Computed values

compound	space group	case	theory	remark	result
β-Si3N4(0001) with a mixed termination of 6.0 NH2 nm⁻² and 6.0 NH nm⁻²	-	etch step (*N)2(*NH)Si(CH3) + HF(g) → (*N)2SiF(CH3)···*NH2 (HF adding across the Si-N back bond (to *NH)), supercell cross-section 1.50 nm²	transition-state theory on rev-vdW-DF2//r2SCAN+rVV10	r2SCAN+rVV10 missed its lab check on barriers; a higher saddle may lie on the way	log10 reaction rate (s⁻¹ per free site, from gas, 1 Torr, 250 °C) -4.6; log10 reaction rate (s⁻¹ per free site, from gas, 1 Torr, 600 °C) -1.8; log10 k (k in s⁻¹, reaction from the adsorbed state, 25 °C) -11.9; log10 k (k in s⁻¹, reaction from the adsorbed state, 250 °C) -1.5; log10 k (k in s⁻¹, reaction from the adsorbed state, 600 °C) 4.1
lone Nb adatom on a coherently strained 2 ML Nb overlayer on Mo(110)	-	-	transition-state theory on PBEsol with r2SCAN+rVV10's prefactor	not checked against measurements; functionals disagree on its spin; the added element's arrangement is assumed	hopping rate per path in the easiest direction at 25 °C 1.2e+09 s⁻¹; hopping rate per path in the easiest direction at 100 °C 5.2e+09 s⁻¹; hopping rate per path in the easiest direction at 250 °C 2.8e+10 s⁻¹; hopping rate per path in the easiest direction at 400 °C 7.1e+10 s⁻¹
tetragonal perovskite BTO	-	arsenic at the oxygen position (As_O), Wyckoff 1b, 2 × Ti at ⟨d⟩ = 2.05 Å, all Δμ = 0 relative to the elements	hybrid DFT (HSE06)	the perfect host is probably unstable at 0 K; not checked against measurements	formation energy with the Fermi level at midgap 6.01 eV; preferred defect charge q with the electron chemical potential at mid-gap 3 e; E_form at the VBM (q = +3) 0.96 eV; E_form at the VBM (q = +1) 5.87 eV; E_form at the VBM (q = -1) 10.80 eV
non-crystalline HfO2 with 6.7 surface OH groups per square nanometer	-	reaction O-H* + Hf(MeCp)2Me2 → O-Hf(MeCp)Me2* + MeCpH (Hf(MeCp)2Me2 = dimethylbis(methylcyclopentadienyl)hafnium) at a full inhibitor layer of bis(dimethylamino)dimethylsilane (bound by SiMe2(NMe2)2 + H* → SiC4H12N* + C2H7N; 1.7 per nm²), simulation cell cross-section 1.19 nm²	HSE06-D3(BJ)//r2SCAN+rVV10	not checked against measurements; a higher saddle may lie on the way; a surface atom is drawn up, over an unknown barrier; an unconfirmed saddle; one patch of a glass that a learned potential made	apparent activation energy relative to the separated reactants 2.58 eV; transition-state energy difference between the inhibited and uninhibited surfaces (inhibited − uninhibited, each at its best site) 2.74 eV
(0 1 -1)/(1 5 -6) asymmetric tilt boundary of fcc copper with a 8.9° rotation around the common [111] axis	-	-	DFT (r2SCAN)	not checked against measurements; a lower structure may exist; may depend on the cell's size	GB energy 0.53 J/m^2
interstitial C atom beneath the Ir(100) surface	-	energetically most favourable site up to 2.15 Å into the slab, at 1.7 C atoms per square nanometre	RPBE on rescaled rev-vdW-DF2 geometries	the same calculation in rev-vdW-DF2 missed its lab check on pure metals; the real surface reconstructs, unlike this one	C absorption energy relative to CH4(g) − 2 H2(g) (negative if exothermic) 3.71 eV; ΔE relative to on-surface C 2.47 eV
the gas-phase protolysis WOCl4 + (CH3)3CNH2 → WO((CH3)3CNH)Cl3 + HCl	-	-	PBE0-D3(BJ)//ωB97X-D3(BJ)	the same calculation in ωB97M-V missed its lab check on activation energies	enthalpy of activation at 298 K (singlet pathway, from separated reactants) 17.7 kJ mol⁻¹
gaseous Ge(NH2)4	-	name: tetraaminogermane	ωB97M-V//ωB97X-D3(BJ)	-	change in cation energy upon geometry optimization from the neutral structure -0.65 eV
W in place of one Si atom 0.6 Å below the Si-terminated hexagonal MoSi2(10-11) surface	-	-	r2SCAN+rVV10 on rescaled rev-vdW-DF2 geometries	the same calculation in rev-vdW-DF2 missed its lab check on pure metals	formation energy of substitutional W on the Si site (referenced to the elemental solids) 2.27 eV; energy change on moving the impurity to this site from an equivalent site 4.5 Å below the surface -0.38 eV
quartz (silicon dioxide)	No. 154	nitrogen-boron pair (N_O–B_Si), charge -1, spin 1/2, about C1 symmetry, nucleus: O with 1 B at 1.47 Å and 1 Si at 1.58 Å, 2.43 Å from the atom with the most spin	r2SCAN on HSE06 geometries	-	¹⁷O NQCC -5.69 MHz; Voronoi atomic spin population ρ 0.025 electrons
glassy InGaZnO4	-	Ga atom (neighbours O at 1.81, 1.83 and 1.86 Å; H at 1.63 Å; nearest metal Zn at 2.69 Å; 1.63 Å from the defect) at an O vacancy holding one H (charge +1; as H on metal; the missing O was bonded to 1 In, 1 Ga and 1 Zn; nearest metals Zn at 2.0 Å, Ga at 2.0 Å, In at 2.5 Å, Ga at 2.7 Å and Ga at 3.1 Å)	HSE06 on r2SCAN geometries	such values missed their lab check; a learned potential made the glass	C_Q(⁷¹Ga) -13.6 MHz; asymmetry parameter η of the electric field gradient tensor 0.19
Zr2Ga	No. 140	DFT-r2SCAN optimised crystal structure	LAK + Boltzmann transport with a constant mean free path	the same calculation in r2SCAN missed its lab check	normal Hall coefficient at 295 K (low field along a, negative for n-type conduction) 0.439 ×10⁻¹⁰ m³/C; R_H (ordinary, B → 0, B ∥ c, T = 295 K, negative if electron-like) 3.57 ×10⁻¹⁰ m³/C; ordinary ⟨R_H⟩ (295 K, B → 0, orientation average) 1.48 ×10⁻¹⁰ m³/C
HCHO/Si(100)-p(2×2), clean surface with buckled dimers	-	adsorbed as the whole molecule, 0.85 per square nanometre	r2SCAN+rVV10	this method missed its lab check	E_ads (negative for stable adsorption) -2.68 eV
Al vacancy complexed with substitutional O on the N site at the 180° (21-30) domain wall in wurtzite AlN	-	IDB* model, kink interval 2½ cells, step mechanism: kink motion, charge: -2, sites: (0.333, 0.667, 0) and (-0.333, 0.333, 0) in nonpolar parent cell coordinates, wall area per defect: 82 Å²	r2SCAN+rVV10	-	minimum bond length at O in the minimum-energy configuration at the domain wall 1.79 angstrom; Bader charge of O at its most stable site at the domain wall -1.76 e; shortest bond distance around O in the more stable domain 1.79 angstrom; Bader charge on O in the energetically favored domain -1.76 e
zinc blende boron nitride	-	tin at the boron position (Sn_B), defect charge +1, concentration 1e20 cm⁻³, carrier-phonon scattering not included	HSE06 (partly with r2SCAN force constants) + T-matrix and Boltzmann transport	the same calculation in r2SCAN missed its lab check on dopants that give free carriers; from a small supercell, whose images affect the defect strongly	LTC at 300 K with the defect modelled solely by its mass difference ΔM 347 W/m·K
atomic Cl adsorbed on TiN(111), with a full layer of O in the places of the next N	-	coverage of 1.08 nm⁻²	RPBE	not checked against measurements; an idealized termination; a bond of the surface opens	E_ads (negative for stable adsorption) -3.37 eV; adsorption energy per half Cl2 molecule consumed, free Cl2 as reference -2.07 eV